DFT results

Y<sub>3</sub>GeSe<sub>2</sub> in Immm, No. 71; r²SCAN+rVV10; V/N: 24 Å³/atom
CaFe2O4 in Fd-3m; r²SCAN+U; V/N: 12 Å³/atom
Fe<sub>14</sub>AlSi in P4/mmm, No. 123; r2SCAN; V/N: 12 Å³/atom
Co<sub>3</sub>Ru in P-6m2, No. 187; r2SCAN; V/N: 12 Å³/atom